Computed values

1. NiInBi (P63mc): hybrid DFT (HSE06) bulk modulus 69 GPa
2. magnesium calcium zinc oxide (MgCaZn3O5) (#44): SevenNet-l3i5 (machine-learned potential) bulk modulus 111 GPa
3. Al2Ga3P3As2 (#44): GFN1-xTB (tight binding) bulk modulus 64 GPa
4. potassium copper sulfide (KCu4S3) (#123): DFT-PBEsol bulk modulus 54 GPa
5. TiW intermetallic (#65): PET-OMAD-S (machine-learned potential) bulk modulus 185 GPa
6. HfMo3 intermetallic (#123): DFT-PBEsol bulk modulus 226 GPa
7. MgScNO (P4/mmm): PET-OMAD-S (machine-learned potential) bulk modulus 181 GPa
8. Al2BP2As (I-4m2): DFT-PBEsol bulk modulus 97 GPa
9. MoMgSrRaO6 (#216): PET-MAD-S 1.6 (machine-learned potential) bulk modulus 125 GPa
10. Mo3Ag2Cu3 (Amm2): DFT-PBEsol bulk modulus 163 GPa
11. lanthanum scandium indium oxide (LaScIn2O6) (#148): SevenNet-l3i5 (machine-learned potential) bulk modulus 114 GPa
12. BaRhCoP2 (I-4m2): DFT-PBEsol bulk modulus 95 GPa
13. ZnAlAsS (R3m): WC bulk modulus 71 GPa
14. Cu2CdSnSe2S2 (Fmm2): MACE-MPA-0 (machine-learned potential) bulk modulus 55 GPa
15. Ba3O2S (#164): MACE-MPA-0 (machine-learned potential) bulk modulus 51 GPa
16. Mg3HfZr2N6 (C2/m): MACE-MPA-0 (machine-learned potential) bulk modulus 164 GPa